Computed values

V_O + 2H defect complex in low-density amorphous InGaZnO4 (4.75 g cm⁻³), averaged across sites
functional: DD-PBE0 + transition-state theory with r2SCAN prefactors
remark: a learned potential made the glass; not checked against measurements
log10 of the hop rate (s⁻¹) for the lowest-barrier H jump between metal atoms, charge state 0, 100 °C: 2.5
log10 of the hop rate (s⁻¹) for the lowest-barrier H jump between metal atoms, charge state 0, 250 °C: 5.6
log10 of the hop rate (s⁻¹) for the lowest-barrier H jump between metal atoms, charge state 0, 400 °C: 7.3